RhAl thermal ALD on Al/Rh-terminated RhAl(110) using sequential Rh(CH2CHCH2)(CO)2, Al(N(CH3)2)3 and H2 pulses (doses: 10 Pa for 2 s then 100 Pa for 10 s then 100 Pa for 10 s, with 5 s purges) was studied in a mean-field microkinetic model on RPBE//rev-vdW-DF2 (worse than guessing on published processes) (remark: this model missed its lab check; the model has no sink for the precursor's carbon, so any that stays limits growth), where its lowest temperature of the ALD window (scanned from 50 to 400 °C) equals 400 °C.
Within transition-state theory on optB88-vdW//r2SCAN+rVV10, the reaction O-H* + MoO2Cl2 → O-MoO2Cl* + HCl at a full inhibitor layer of butyltrihydroxysilane (bound by Si(nBu)(OH)3 + H* → SiC4H11O2* + H2O; 2.8 per nm²) on a-SiO2 slab with 4.1 surface OH per nm² (1.45 nm² supercell, gas pressure 10 Pa) (remark: not checked against measurements; an unconfirmed saddle; one patch of a glass that a learned potential made; the separated products may be too high; the slab has a lower form; with estimated vibrations) is found to have a log10 of the net rate per site in s⁻¹, ignoring competing reactions (250 °C) of -3.6, a log10 of the net rate per site in s⁻¹, ignoring competing reactions (400 °C) of -3.0 and a log10 of the net rate per site in s⁻¹, ignoring competing reactions (550 °C) of -2.6.
Within LDA + Kubo-Greenwood on PBEsol geometries, random substitution of aluminum by copper in IrAl (Pm-3m) (c = 11.8/100 per lattice site, or 24% relative to Al sites only, static ions, directional average) (remark: not checked against measurements; spin-orbit coupling, which is left out, would probably raise it) is found to have a residual resistivity of 44.9 μΩ cm and a residual resistivity per defect concentration of 3.8 μΩ cm per % of sites.
Within rev-vdW-DF2, the elementary step NH2* + O* → NH* + OH* on Ir(111) (remark: not checked against measurements) is found to have a reaction energy (each species adsorbed separately) of 0.04 eV.
H2O2 on bare TiO2 anatase (101) (coverage 0.86 × 10¹⁴ cm⁻², molecular state) was studied in ωB97M-V//r2SCAN+rVV10, where its adsorption energy (negative if bound) equals -1.02 eV.
Within HSE06 on r2SCAN geometries, an O atom (bonded to 1 In, 1 Ga and 1 Zn; 3.84 Å from the defect) at an O vacancy holding two H (charge +2; as one H on metal and a hydroxyl; the missing O was bonded to 1 In, 1 Ga and 1 Zn; nearest metals Zn at 1.9 Å, In at 2.1 Å, Ga at 2.7 Å, Zn at 3.4 Å and Zn at 3.4 Å) in a-InGaZnO4 at a low density of 5.53 g/cm³ (remark: such values missed their lab check; a learned potential made the glass; the sign means little, as η is near 1) is found to have a quadrupole coupling C_Q of ¹⁷O of 4.73 MHz.
the splitting of surface-bound Ta(NH3)Cl into surface-bound TaCl and NH3 on the nitrogen-terminated (10-11) face of the epsilon phase of TaN was studied in optB88-vdW//rev-vdW-DF2 (remark: the same calculation in rev-vdW-DF2 missed its lab check), where its activation barrier from the adsorbed reactant equals 0.52 eV.
The close-packed step with a triangular microfacet (type B) between (111) terraces of Cu (copper) (Fm-3m) (one atomic layer in height, derived from (331) without reconstruction, steps separated by terraces of width 5.1 Å) was studied in LDA on rescaled PBEsol geometries (remark: such dipoles came out smaller than the few measured ones), where its step dipole moment per period (positive if it lowers the work function) equals 0.134 D.
the gas-phase dissociative ionization e⁻ + AlMe(acac) → Al(acac) + CH3⁺ + 2 e⁻ (acac: acetylacetonato) was studied in PBE0-D3(BJ)//ωB97X-D3(BJ) (remark: not checked against measurements), where its thermochemical threshold energy at 0 K equals 11.98 eV.
One CH4 molecule in amorphous SiOCN containing 11 atomic percent hydrogen (modeled as Si40O40N18C10H14) (at one cell's bottleneck, in a ring of 9 Si, 2 C, 4 N and 3 O atoms, centred 1.66 Å from the nearest atom of the undisturbed glass, closest contact H to H 1.79 Å) was studied in PBE0-D3(BJ) on r2SCAN+rVV10 geometries (remark: not checked against measurements; the glass is a bond-switching model), where its barrier to permeation (highest point of the easiest path through the glass, relative to the free gas) equals 1.36 eV and its barrier to diffusion (highest point of the easiest path through the glass, relative to the lowest site) equals 1.75 eV.
the P42/nmc tetragonal modification of HfO2 (coherent with the (011) plane of the polar phase at +2% biaxial strain, in its own most stable orientation) was studied in r2SCAN (remark: the same calculation in r2SCAN+rVV10 missed its lab check; the tetragonal cell is distorted, and is tetragonal only on average), where its energy relative to the polar Pca21 film equals 68.9 meV per formula unit.
GaAs (space group F-43m) doped with 8.1×10²⁰ cm⁻³ Be occupying 3.7% of the Ga sublattice (without spin-orbit coupling, periodic arrangement of neutral dopant atoms, undoped bulk r2SCAN cell dimensions) was studied in r2SCAN (remark: not checked against measurements), where its Fermi level below the valence band edge equals 0.246 eV and its Fermi level below the conduction band edge equals 1.199 eV.
Within HSE06 (relaxed in HSE06), missing oxygen atom in amorphous Ga-Zn oxide with an Ga-to-Zn atomic ratio of 1:1 (structure 4, 162 atoms per cell) (remark: a learned potential made the glass; not checked against measurements; corrected for the glass's own relaxation) is found to have a long-range migration barrier from the deepest site (charge +2) of 1.98 eV.
Within ωB97M-V//ωB97X-D3(BJ), anion bond dissociation (RhI⁻ → I + Rh⁻, gas phase) (remark: not checked against measurements; includes a large, rough spin-orbit shift; an atom's spin-orbit lowering may be too small) is found to have a dissociation energy at 0 K of 3.41 eV.
the unimolecular decomposition WFCl2⁻ → Cl + WFCl⁻ in vacuum was studied in ωB97M-V//ωB97X-D3(BJ) (remark: not checked against measurements; a ground state's spin is unsure), where its dissociation energy at 0 K equals 4.02 eV.
the gas-phase reaction TiEt(OMe)3 → Ti(OMe)3 + Et was studied in a collision-limit estimate on CCSD(T)//PBE0-D3(BJ) (remark: not checked against measurements), where its log10 of an upper bound on the high-pressure rate constant in s⁻¹ (200 °C) equals -4.1, its log10 of an upper bound on the high-pressure rate constant in s⁻¹ (300 °C) equals 0.3 and its log10 of an upper bound on the high-pressure rate constant in s⁻¹ (400 °C) equals 3.4.